Simulation summary

Compound	System	Theory	Remark	Result
[Mn(OH)(H2O)5]²⁺ complex in water	octahedral environment, total spin 2	B3LYP-D4/C-PCM with no outer waters	-	O-H bond length of the most positive H 0.974 Å; zero-point energy 358.6 kJ/mol; coordination number of Mn 6
[MoO2(H3SiO4)2(H2O)2](aq)	distorted octahedral, singlet, ligand bound by 2 O, protonated at O ×6; ligand, in any protonation state: silicate	B3LYP-D4/C-PCM with no outer waters	-	O-H bond length of the most positive H 0.970 Å; zero-point energy 398.6 kJ/mol; coordination number of Mo 6
aqueous species Al(CH4N2O)(H2O)5³⁺	octahedral, singlet, ligand bound by 1 carbonyl O; ligand, in any protonation state: urea	B3LYP-D4/C-PCM with no outer waters	-	O-H bond length of the most positive H 0.973 Å; zero-point energy 507.0 kJ/mol; coordination number of Al 6
aqueous species B(C4H4O6)(OH)2⁻	tetrahedral, singlet, ligand bound by 1 alcohol O and 1 carboxyl O, protonated at alcohol O and carboxyl O; ligand, in any protonation state: L-tartrate	B3LYP-D4/C-PCM with no outer waters	-	O-H bond length of the most positive H 0.968 Å; zero-point energy 332.9 kJ/mol; coordination number of B 4
aqueous [In(NH3)3(OH)(H2O)2]²⁺	octahedral, singlet	B3LYP-D4/C-PCM with no outer waters	-	O-H bond length of the most positive H 0.972 Å; zero-point energy 460.2 kJ/mol; coordination number of In 6
SiO(C3H4O3)(OH)2²⁻ (aq)	tetrahedral, singlet, ligand bound by 1 alcohol O; ligand, in any protonation state: L-lactate	B3LYP-D4/C-PCM with no outer waters	-	O-H bond length of the most positive H 0.968 Å; zero-point energy 275.1 kJ/mol; coordination number of Si 4
[TiCl(OH)3(H2O)2](aq)	singlet state, distorted octahedral geometry	B3LYP-D4/C-PCM with no outer waters	-	O-H bond length of the most positive H 0.972 Å; zero-point energy 230.9 kJ/mol; coordination number of Ti 6
[Ru(NH3)3(H2O)3]²⁺ complex in water	octahedral, spin multiplicity 1	B3LYP-D4/C-PCM with no outer waters	-	O-H bond length of the most positive H 0.971 Å; zero-point energy 504.2 kJ/mol; coordination number of Ru 6
aqueous species Fe(C3H4N2)(H2O)5³⁺	octahedral, sextet, ligand bound by 1 ring N, protonated at ring N; ligand, in any protonation state: imidazole	B3LYP-D4/C-PCM with no outer waters	-	O-H bond length of the most positive H 0.974 Å; zero-point energy 518.4 kJ/mol; coordination number of Fe 6
[Hf(C2H2O3)(OH)2(H2O)3](aq)	pentagonal bipyramidal, singlet, ligand bound by 1 alcohol O and 1 carboxyl O; ligand, in any protonation state: glycolate	B3LYP-D4/C-PCM with no outer waters	-	O-H bond length of the most positive H 0.971 Å; zero-point energy 374.6 kJ/mol; coordination number of Hf 7
aqueous [Ga(C2O4)(H2O)4]⁺	octahedral, singlet, ligand bound by 2 carboxyl O; ligand, in any protonation state: oxalate	B3LYP-D4/C-PCM with no outer waters	-	O-H bond length of the most positive H 0.974 Å; zero-point energy 335.6 kJ/mol; coordination number of Ga 6
aqueous [Al(C4H5NO4)(H2O)3]⁺	octahedral, singlet, ligand bound by 1 amine N and 2 carboxyl O; ligand, in any protonation state: L-aspartate	B3LYP-D4/C-PCM with no outer waters	-	O-H bond length of the most positive H 0.973 Å; zero-point energy 473.0 kJ/mol; coordination number of Al 6
[AgCl(H2O)2](aq)	distorted T-shaped, singlet	B3LYP-D4/C-PCM with no outer waters	-	O-H bond length of the most positive H 0.971 Å; zero-point energy 124.3 kJ/mol; coordination number of Ag 3
MoCl(OH)5²⁻ (aq)	spin-1 octahedral complex	B3LYP-D4/C-PCM with no outer waters	-	O-H bond length of the most positive H 0.969 Å; zero-point energy 168.4 kJ/mol; coordination number of Mo 6
[TaF5(H2O)2](aq)	capped octahedral, singlet	B3LYP-D4/C-PCM with no outer waters	-	O-H bond length of the most positive H 0.973 Å; zero-point energy 162.6 kJ/mol; coordination number of Ta 7
aqueous [Zn(C4H5NO4)(H2O)3]	octahedral, singlet, ligand bound by 1 amine N and 2 carboxyl O; ligand, in any protonation state: L-aspartate	B3LYP-D4/C-PCM with no outer waters	-	O-H bond length of the most positive H 0.971 Å; zero-point energy 456.4 kJ/mol; coordination number of Zn 6
HfF3(OH)3²⁻ (aq)	octahedral, spin multiplicity 1	B3LYP-D4/C-PCM with no outer waters	-	O-H bond length of the most positive H 0.967 Å; zero-point energy 106.5 kJ/mol; coordination number of Hf 6
aqueous [Sn(HPO4)(OH)2]²⁻	trigonal pyramidal, singlet, ligand bound by 1 phosphoryl O, protonated at phosphoryl O; ligand, in any protonation state: phosphate	B3LYP-D4/C-PCM with no outer waters	-	O-H bond length of the most positive H 0.970 Å; zero-point energy 138.2 kJ/mol; coordination number of Sn 3
[VF2(H2O)4]⁺ in aqueous solution	spin-1 octahedral complex	B3LYP-D4/C-PCM with no outer waters	-	O-H bond length of the most positive H 0.972 Å; zero-point energy 269.7 kJ/mol; coordination number of V 6
[La(C5H7O2)(H2O)7]²⁺ complex in water	tricapped trigonal prismatic, singlet, ligand bound by 2 carbonyl O; ligand, in any protonation state: acetylacetonate	B3LYP-D4/C-PCM with no outer waters	-	O-H bond length of the most positive H 0.970 Å; zero-point energy 722.2 kJ/mol; coordination number of La 9
aqueous species CoCl3(OH)(H2O)2⁻	octahedral, spin multiplicity 1	B3LYP-D4/C-PCM with no outer waters	a closed shell was kept, though an open one is lower	O-H bond length of the most positive H 0.973 Å; zero-point energy 178.0 kJ/mol; coordination number of Co 6
[CaCl(OH)(H2O)5](aq)	distorted pentagonal bipyramidal, singlet	B3LYP-D4/C-PCM with no outer waters	-	O-H bond length of the most positive H 0.970 Å; zero-point energy 342.5 kJ/mol; coordination number of Ca 7
[In(HO2)3(H2O)3](aq)	octahedral, singlet, ligand bound by 3 O, protonated at O ×3; ligand, in any protonation state: peroxide	B3LYP-D4/C-PCM with no outer waters	-	O-H bond length of the most positive H 0.972 Å; zero-point energy 326.1 kJ/mol; coordination number of In 6
[Hf(C3H2O4)(OH)2(H2O)3](aq)	distorted pentagonal bipyramidal, singlet, ligand bound by 2 carboxyl O; ligand, in any protonation state: malonate	B3LYP-D4/C-PCM with no outer waters	-	O-H bond length of the most positive H 0.971 Å; zero-point energy 399.9 kJ/mol; coordination number of Hf 7
[MoCl3(OH)(H2O)2](aq)	spin-1 octahedral complex	B3LYP-D4/C-PCM with no outer waters	-	O-H bond length of the most positive H 0.973 Å; zero-point energy 173.3 kJ/mol; coordination number of Mo 6
aqueous H4SiO4	singlet, protonated at O ×4; ligand, in any protonation state: silicate	B3LYP-D4/C-PCM with no outer waters	-	O-H bond length of the most positive H 0.969 Å; zero-point energy 146.7 kJ/mol
[MoO(O2)2(H2O)2](aq)	distorted pentagonal bipyramidal, singlet, ligand bound by 4 O; ligand, in any protonation state: peroxide	B3LYP-D4/C-PCM with no outer waters	-	O-H bond length of the most positive H 0.974 Å; zero-point energy 170.2 kJ/mol; coordination number of Mo 7
[Si(H3SiO4)2(OH)2](aq)	tetrahedral, singlet, ligand bound by 2 O, protonated at O ×6; ligand, in any protonation state: silicate	B3LYP-D4/C-PCM with no outer waters	-	O-H bond length of the most positive H 0.970 Å; zero-point energy 332.7 kJ/mol; coordination number of Si 4
aqueous [MoOCl(OH)2(H2O)2]	distorted octahedral, doublet	B3LYP-D4/C-PCM with no outer waters	-	O-H bond length of the most positive H 0.974 Å; zero-point energy 207.9 kJ/mol; coordination number of Mo 6
[Fe(NO2)(H2O)5]²⁺ complex in water	pentagonal bipyramidal, sextet, ligand bound by 2 O; ligand, in any protonation state: nitrite	B3LYP-D4/C-PCM with no outer waters	-	O-H bond length of the most positive H 0.973 Å; zero-point energy 353.6 kJ/mol; coordination number of Fe 7
aqueous [Ir(NH3)4(H2O)2]³⁺	octahedral, singlet	B3LYP-D4/C-PCM with no outer waters	-	O-H bond length of the most positive H 0.974 Å; zero-point energy 557.3 kJ/mol; coordination number of Ir 6
[Co(CH2N5)(H2O)5]⁺ in aqueous solution	octahedral, quartet, ligand bound by 1 ring N; ligand, in any protonation state: 5-aminotetrazolate	B3LYP-D4/C-PCM with no outer waters	-	O-H bond length of the most positive H 0.971 Å; zero-point energy 464.7 kJ/mol; coordination number of Co 6